Compound	Symmetry	Theory	r2SCAN+SOC band gap [eV]
RbTlMgBr6	P312	r²SCAN + SOC	1.94
Li6Br5Cl	C2/m	r²SCAN + SOC	5.78